Calculated properties

Task: estimate the GGA-PBEsol result for ordered AlP0.4As0.6 (R3m, No. 160).
Answer: volume 21.9 Å³ per atom

Q: What does GGA-PBEsol give for O substituting for N (site 3 of 6) in In2Ga3AlN6 (P3m1) (1 in 24)?
A: The theoretical gap between filled and empty levels is 0.000 eV.

Task: estimate the PBEsol+D3(BJ) result for a (001)-oriented surface of SnAg2BaS4 (I222, No. 23) (thickness t = 8.3 Å).
Answer: theoretical smallest direct gap 1.377 eV

Q: What does GGA-PBE give for CoRh (R-3m, No. 166)?
A: The lattice constant a is 2.643 Å and the lattice constant c is 12.73 Å.

Task: estimate the PET-OMat-S (machine-learned potential) result for SeS3 (Im-3m, No. 229).
Answer: shear modulus (Hill average) 19.68 GPa, Young's modulus (Hill average) 54.35 GPa, Poisson's ratio (Hill average) 0.381, longitudinal speed of sound in a polycrystal 5.122 km/s, transverse speed of sound in a polycrystal 2.249 km/s and elastic Debye temperature 284.9 K

Task: estimate the HSE06@PBE result for zinc germanium nitride (R-3m, No. 166).
Answer: theoretical widest gap near the Fermi level 1.678 eV and theoretical gap between filled and empty levels 1.678 eV
Experimentally, ZnGeN2 (orthorhombic, Pna21) has a band gap of 3.3 eV.

Q: What does GGA-PBEsol give for a (110)-oriented surface of Zn2NiPt (Pmmm, No. 47) (thickness t = 4.3 Å)?
A: The work function is 4.79 eV.

Q: What does PBE+D3(BJ) give for the (11-20) surface of Mg2CdZnO4 (R-3m) (7.7 Å film) (remark: doubtful: it includes the strain energy of another functional's geometry)?
A: The surface energy is 2.02 J/m².

Q: What does GGA-PBE give for GaCCl (P-3m1, No. 164)?
A: The density of states within about 0.4 eV of the Fermi level is 0.127 states/eV per atom.

Task: estimate the PET-OMat-S (machine-learned potential) result for a V_Cr^{×} center in Cr2MoSi6 (C222, No. 21) (36-site supercell, all Δμ = 0 relative to the elemental phases).
Answer: formation energy 2.57 eV

Task: estimate the PET-MAD-S 1.6 (machine-learned potential) result for AlGa3N3P (Cm, No. 8).
Answer: volume 13.1 Å³ per atom

Q: What does GGA-PBEsol give for a V_Ru^{×} center in NiRuGe4 (R-3m, No. 166) (24-site supercell, all Δμ = 0 relative to the elemental phases)?
A: The formation energy is 0.92 eV.

Q: What does GGA-PBE give for a (11-20)-oriented surface of NiPd (R-3m, No. 166) (thickness t = 4.0 Å)?
A: The work function is 4.66 eV.

Task: estimate the PBE+D3(BJ) result for a sheet of In2TeS (remark: doubtful).
Answer: electron affinity 4.15 eV

Q: What does LDA give for a (11-20)-oriented surface of MoTiN2 (P-6m2, No. 187) (thickness t = 4.3 Å) (remark: doubtful: it includes the strain energy of another functional's geometry)?
A: The surface energy is 3.27 J/m².

Q: What does PBE+D3(BJ) give for a 2D sheet of Sb4AsTe4Br (remark: doubtful)?
A: The ionization potential is 5.22 eV.